Calculated properties

We ran r²SCAN on Al-terminated θ-CuAl2(101) with a flat, clean surface (slab cut with (Cu) as the second layer, 0.34 Å beneath the top one, primitive surface mesh) and found that its relaxation of the top interlayer spacing (negative if it contracts) is -22.2 %. We ran r²SCAN on wurtzite GaN with Nd on 16.7% of the cation sites (stress-free, one quasi-random Ga40Nd8N48 cell) (remark: the same calculation in HSE06 missed its lab check; 4f levels left out) and found that its computed band gap (counting any defect levels) is 2.0 eV. When a Zn atom (bonded to 4 O at 1.89 to 2.06 Å) in a-InGaZnO$_4$ (low density, 5.53 g/cc) (defect-free, melt-quenched sample 3) is calculated with r2SCAN with semicore states (remark: such values missed their lab check; a learned potential made the glass), the quadrupole coupling C_Q of ⁶⁷Zn is -26.7 MHz. When the point defect Zn$_{\mathrm{Al}}$ in α-Al$_2$O$_3$ (charge -1, atom: O with 3 Al at 1.81 to 1.92 Å and 1 Zn at 2.19 Å, 2.2 Å from the defect) is calculated with PBEsol ΔSCF on r2SCAN geometries (remark: such values missed their lab check), the core-level O 1s binding-energy shift (relative to the perfect crystal) is -0.95 eV. We ran GGA-PBEsol on tetragonal (P42/nmc) Hf0.5Zr0.5O2 with N on 1.56% of the anion sites and F on 1.56% of the anion sites (stress-free, Hf$_{16}$Zr$_{16}$O$_{62}$NF SQS supercell, one configuration) (remark: not checked against measurements) and found that its computed band gap (counting any defect levels) is 3.8 eV. When wurtzite GaN:Zn (6.25% of cation sites) with compensating N vacancies (2.08% of N sites) (stress-free, Ga$_{45}$Zn$_3$N$_{47}$ SQS supercell, one configuration) is calculated with LDA (remark: not checked against measurements), the static permittivity perpendicular to c (at fixed strain) is 10.07 and the static permittivity along c (at fixed strain) is 10.91. When a shorted capacitor of wurtzite Al0.67Sc0.33N (0001) between Ti-ended TiN(111) electrodes (8 cation planes thick, ordered alloy with zigzag chains of the rarer cation, rock-salt TiN strained to fit the film, single domain, with 1/3 N added for each outermost cation at its top interface, at the bottom electrode) is calculated with LDA on r2SCAN+rVV10 geometries (remark: the same calculation in r2SCAN+rVV10 missed its lab check; the electrode is strained by up to 5.6%; an interface reacted; carriers spilled into the film in r2SCAN+rVV10, so barriers and fields reflect a pinned band edge, not the interface; includes any change in the interface's bonding), the change in the electron barrier on polarization switching (pointing away from the electrode minus toward it) is -1.05 eV. When an isolated pair of neutral Si and Hf atoms (lowest electronic state found, head-on collision, by centre-of-mass energy) is calculated with scalar-relativistic Hartree-Fock (remark: not checked against measurements), the distance of closest approach (at 300 eV) is 0.793 Å, the distance of closest approach (at 1000 eV) is 0.558 Å and the distance of closest approach (at 3000 eV) is 0.3894 Å. When a free-standing (100) slab of antipolar orthorhombic (Pbca) HfO$_2$ with 6 cation layers (H$_2$O adsorbed on both surfaces at 4 per 26 Å² each, indexed to lattice parameters 10.0, 5.2 and 5.0 Å) is calculated with r2SCAN+rVV10 (remark: not checked against measurements; some molecules are loosely bound and turn easily; sensitive to the arrangement of H; the k-mesh can miss a band edge), the electron affinity (from the bulk band edge, mean of both faces) is 3.02 eV. When the second intermediate in the aqueous oxidation of the Ge-Si bond of GeH(SiH3)2-SiH3 (a cluster model of SiGe) by HO2⁻ (3 further explicit waters, etchant at 1 mol/L, multistep oxidation; at this point: with the bond broken and nothing in its place) is calculated with ωB97M-V/SMD//B3LYP-D4, the intrinsic atomic orbital charge on the central Ge is -0.53 e and the intrinsic atomic orbital charge on the leaving Si is 1.01 e. When a Si atom (bonded to 4 O) of intact adsorbed Si(OEt)4 on clean Ir(111) (at a coverage of 0.98/nm²) is calculated with r2SCAN+rVV10, the shortest bond length Si-O is 1.61 Å, the longest bond length Si-O is 1.65 Å and the height above the adsorbate-free surface's top heavy atom is 3.4 Å. We ran scalar-relativistic r2SCAN on a pair of neutral Ar and Sn atoms in vacuum (lowest state identified, spin-unrestricted SCF) and found that its net number of unpaired spins (0.6 Å apart) is 2, its net number of unpaired spins (0.7 Å apart) is 2, its net number of unpaired spins (0.8 Å apart) is 2, its net number of unpaired spins (0.9 Å apart) is 2, its net number of unpaired spins (1 Å apart) is 2 and its net number of unpaired spins (1.1 Å apart) is 2. When the reaction N-H* + Si(nBu)(OH)3 → N-Si(nBu)(OH)2* + H2O (Si(nBu)(OH)3 = butyltrihydroxysilane) on amorphous Si3N4 with 4.3 NH2 and 4.3 NH per nm² (1.16 nm² cell) is calculated with rev-vdW-DF2//r2SCAN+rVV10 (remark: not checked against measurements; its edge-sharing tetrahedra may be unusually reactive; one patch of a glass that a learned potential made; the slab has a lower form), the reaction energy (from the separated reactants to the adsorbed products) is -0.76 eV, the reaction energy (from the separated reactants to the separated products) is -0.25 eV and the desorption energy of the gaseous product is 0.51 eV. When the gas-phase dissociation RuO2 → RuO + O is calculated with B2GP-PLYP-D3(BJ)//ωB97X-D3(BJ) (remark: not checked against measurements), the bond dissociation energy at 0 K is 5.58 eV. We ran PBE0-D3(BJ)//ωB97X-D3(BJ) on the dipolar dissociation (DD) channel e⁻ + LaF$_2$ → F⁻ + [LaF]⁺ + e⁻ (gas phase) (remark: not checked against measurements) and found that its thermochemical threshold energy at 0 K is 8.86 eV. When the point defect P$_{\mathrm{i}}$ in ordered Hf$_{0.5}$Zr$_{0.5}$O$_2$ (P2$_1$) (chemically ordered alloy) is calculated with r2SCAN with HSE06 band edges (remark: a lower state may be missing), the zero phonon line (hole capture at charge -1) is 3.25 eV, the relaxation energy (hole capture at charge -1) is 1.45 eV and the emission width at 300 K (hole capture at charge -1) is 0.71 eV. When the gas-phase reaction Y(tfac)3 → Y(tfac)2 + tfac (tfac: trifluoroacetylacetonato) is calculated with PBE0-D3(BJ), the Y-O distance to the leaving ligand in the reactant is 2.247 Å, the total Wiberg-Mayer bond order to the leaving ligand is 0.85, the Bader charge on the leaving ligand in the reactant is -0.79 e and the electronic dissociation energy to unrelaxed fragments is 621 kJ/mol. When a pair of neutral Fe and Sn atoms in vacuum (lowest electronic state found, classical scattering, repulsive part of the potential, Fe projectile on a stationary Sn target, lab-frame energy) is calculated with scalar-relativistic r2SCAN (remark: not checked against measurements), the nuclear stopping cross section (at 147 eV) is 283 eV Å², the nuclear stopping cross section (at 441 eV) is 528 eV Å², the nuclear stopping cross section (at 1470 eV) is 933 eV Å² and the nuclear stopping cross section (at 4411 eV) is 1490 eV Å². We ran r2SCAN + one-dimensional multiphonon theory with HSE06 coupling on interstitial H in wurtzite GaN (P63mc) (net spin 1 μB at charge 0 and 0 μB at charge -1) (remark: one charge is never the lowest (negative U); such values missed their lab check badly, and real capture can be far faster) and found that its direct multiphonon capture cross-section at 300 K (electron capture at charge 0) is 5.7e-14 cm². When the reaction Al(N(CH3)2)(CH3)2* → Al(N(CH3)2)(CH3)* + CH3* on Mo(321) is calculated with rev-vdW-DF2, the Al-C distance in the transition state (breaking bond) is 2.46 Å, the magnitude of the transition state's imaginary frequency (rigid slab) is 146 cm-1, the net Bader charge on the adsorbate in the transition state is -0.26 e and the zero-point correction to the forward barrier is -0.03 eV. We ran B3LYP-D4/C-PCM on the second transition state in the aqueous cleavage of the Si-Si bond of Si(OH)3-SiH2OH (a cluster model of silicon) by OH⁻ (3 further explicit waters, etchant at 1 mol/L, associative path; at this point: Si-Si breaks) and found that its Si-Si distance (bond to the leaving group) is 2.920 Å and its magnitude of the imaginary frequency is 188 cm-1. When YPd$_3$S$_4$ (Pm$\bar{3}$n) (structure optimized with r2SCAN) is calculated with PBEsol + Boltzmann transport with a constant mean free path (remark: the same calculation in r2SCAN missed its lab check; the mean Hall coefficient's sign depends on the scattering that is assumed), the ordinary weak-field Hall coefficient at 295 K (negative if electron-like) is -0.477 ×10⁻¹⁰ m³/C. When a Zn atom (neighbours O at 1.87, 1.91 and 2.06 Å; nearest metal Ga at 2.66 Å; 1.68 Å from the defect) at an O vacancy holding one H (charge 0; as H on metal; the missing O was bonded to 1 Ga and 3 Zn; nearest metals Zn at 1.7 Å, Ga at 1.8 Å, Zn at 2.0 Å, In at 3.2 Å and Ga at 3.5 Å) in amorphous In-Ga-Zn-O (In:Ga:Zn = 3:2:1) is calculated with r²SCAN (remark: a learned potential made the glass; this form is never the stable one in HSE06), the net s spin on the atom (in its PAW sphere) is 0.033 electrons, the net p spin on the atom (in its PAW sphere) is 0.048 electrons and the net d spin on the atom (in its PAW sphere) is 0.022 electrons. When RuO4 adsorbed on amorphous MoO3 with 4.1 OH per nm² (a model of molybdenum's native oxide) (1.46 nm² cell, gas at 10 Pa) is calculated with transition-state theory on r2SCAN+rVV10 (remark: not checked against measurements; one patch of a glass that a learned potential made), the log10 of the equilibrium fractional coverage by the intact molecule, ignoring reactions (250 °C) is -6.8. When a Si atom (in C8H21N2Si; bonded to H and 2 N, and to Co of the surface) of reacted SiH2(NEt2)2 (split into C8H21N2Si (on Co and Si) and H (on Co)) on bare CoSi$_2$(111) slab whose topmost trilayer is Si–Co–Si (at a coverage of 0.91/nm²) is calculated with r2SCAN ΔSCF on r2SCAN+rVV10 geometries (remark: not checked against measurements; other products may be lower), the core-level Si 2p3/2 binding-energy shift (relative to Si bonded to 2 H and 2 N in gaseous SiH2(NEt2)2, after adding the adsorbate-free surface's work function) is 0.07 eV, the initial-state part of the Si 2p3/2 shift (relative to Si bonded to 2 H and 2 N in gaseous SiH2(NEt2)2, after adding the adsorbate-free surface's work function) is 2.72 eV and the final-state (screening) part of the Si 2p3/2 shift (relative to Si bonded to 2 H and 2 N in gaseous SiH2(NEt2)2, after adding the adsorbate-free surface's work function) is -2.65 eV. We ran LDA on the MoSSe/WSe$_2$ heterobilayer with AbA BcB stacking (top layer Se-Mo-S from the bottom up) (site letters run upward, cations lowercase and anions uppercase, layers constrained to equal in-plane lattice constants) (remark: not checked against measurements) and found that its valence band maximum relative to the vacuum above is -6.019 eV and its conduction band minimum relative to the vacuum above is -4.763 eV. When the intermediate in the aqueous cleavage of the Si-O bond of Si(OH)2F-OSiH3 (a cluster model of SiO2) by OH⁻ (2 further explicit waters, etchant at 1 mol/L, associative path; at this point: adduct) is calculated with B3LYP-D4/C-PCM, the Si-O distance (bond to the leaving group) is 1.745 Å. When a random distribution of silicon vacancies in Zr$_2$Si (I4/mcm) (concentration 19% on the silicon sublattice, 6.2 per 100 sites overall) is calculated with r2SCAN on PBEsol geometries, the rough share of the projected density of states at the Fermi level (on Zr) is 97 % and the rough share of the projected density of states at the Fermi level (on Si) is 3 %. When W(CH$_3$)$_4$ adsorbed on the W (110) facet is calculated with r2SCAN+rVV10//rev-vdW-DF2 (remark: the same calculation in rev-vdW-DF2 missed its lab check), the formation energy (against W(s), CH4(g) and H2(g)) is 1.73 eV. When an O atom (of a hydroxyl; neighbours In at 2.07 Å (which has 4 O), In at 2.18 Å (5 O); H at 0.981 Å; 0.98 Å from the defect) at interstitial H (charge +1; as a hydroxyl; nearest metals In at 2.6 Å, In at 2.7 Å, Ga at 2.8 Å, In at 2.8 Å and Ga at 2.9 Å) in amorphous oxide of In and Ga in the atomic ratio 1:1 (1 eV broadening, energies calibrated against the measured ZnO peak) is calculated with r2SCAN with a full core hole (remark: such values missed their lab check; a learned potential made the glass), the onset of the O K-edge absorption (where the cross-section reaches 0.25 Mb) is 532.55 eV, the centroid of the O K-edge absorption (over 528 to 548 eV) is 539.42 eV, the peak energy of the O K-edge absorption (1st of 2 peaks) is 534.6 eV and the peak energy of the O K-edge absorption (2nd of 2 peaks) is 538.7 eV. We ran r2SCAN+rVV10 + spin-orbit coupling on substitutional Mo on the Si site in freestanding MoSi$_2$N$_4$ monolayer (remark: such values missed their lab check) and found that its transition level above valence band (+1/0) is -0.05 eV, its transition level below conduction band (+1/0) is 1.95 eV, its transition level relative to the vacuum level (+1/0) is -5.53 eV, its transition level above valence band (0/-1) is 1.98 eV, its transition level below conduction band (0/-1) is -0.08 eV and its transition level relative to the vacuum level (0/-1) is -3.49 eV. When [Cu(C$_7$H$_6$N$_2$)(OH)(H$_2$O)$_4$]⁺(aq) (octahedral, doublet, ligand bound by 1 ring N, protonated at ring N; ligand, in any protonation state: benzimidazole) is calculated with ωB97M-V/SMD//B3LYP-D4 with no outer waters, the intrinsic atomic orbital charge on Cu is 1.40 e, the intrinsic atomic orbital charge on the benzimidazole ligand is 0.15 e, the intrinsic atomic orbital charge on the hydroxide ligand is -0.76 e, the mean intrinsic atomic orbital charge per water ligand is 0.05 e, the intrinsic atomic orbital charge on the most positive H is 0.424 e and the spin population on Cu is 0.76.